SiO2 (amorphous, surface OH: 4.1 nm⁻²), band of the Si-O stretch of OH bonded to Si (mixed with the motion of the slab's own bonds; the higher in wavenumber of 2 such; one mode per cell) at the reacting site before the step O-H* + SiH2I2 → O-SiH2I* + HI, computational cell 1.5 nm² in area by DFT (PBEsol) (remark: one small patch, and a learned potential made the glass) → mean length of the stretching bonds 1.629 Å
β-phase Si3N4 (0001) surface with areal densities of 6.0 NH2/nm² and 6.0 NH/nm², band of the N-H stretch of NH bonded to two Si (the higher in wavenumber of 2 such; one mode per cell) at the reacting site after the step N-H* + Hf(OMe)4 → N-Hf(OMe)3* + MeOH, computational cell 1.5 nm² in area by DFT (PBEsol) (remark: the product may have lower forms) → mean length of the stretching bonds 1.026 Å
clean Si(001)-2×1, band of the Si-H stretch of SiH bonded to two Cl and Ge (one mode per cell) at the reacting site after the step SiH2Cl2(g) → SiHCl2* + H* (at the two atoms of one dimer (bare Ge and bare Ge)), 2.4 nm² cell by DFT (PBEsol) (remark: the product may have lower forms) → mean length of the stretching bonds 1.497 Å
OH-terminated α-Al2O3(0001) with 15.3 bridging OH nm⁻², band of the O-H stretch of hydrogen-bonded OH bonded to two Al and Hf (2 modes per cell) at the reacting site after the step O-H* + Hf(MeCp)2Me(OMe) → O-Hf(MeCp)2(OMe)* + CH4, computational cell 1.4 nm² in area by DFT (PBEsol) (remark: the product may have lower forms) → mean length of the stretching bonds 0.999 Å
hydroxylated m-HfO2(-111) with 2.3 terminal and 2.3 bridging OH groups per nm², band of the Hf-O stretch of OH bonded to Hf (mixed with the torsion of OH bonded to Hf; one mode per cell) at the reacting site before the step O-H* + SiMe3(NMe2) → O-SiMe3* + HNMe2, computational cell 1.3 nm² in area by DFT (PBEsol) → mean length of the stretching bonds 2.049 Å